compound, symmetry, theory, "calculated direct gap E_g,dir [eV]"
rhombohedral TlRhF₆, "R3̄, #148", N12, 1.108